DFT results

AgMgCsS2 (Cmme, No. 67), ε_biax = -3% in the (010) plane
functional: HISS+SOC
remark: without LO-TO splitting
highest zone-center phonon frequency: 408 cm-1

1T-PtS2, pressure: 3 GPa
functional: QSGW
calculated smallest direct gap: 1.267 eV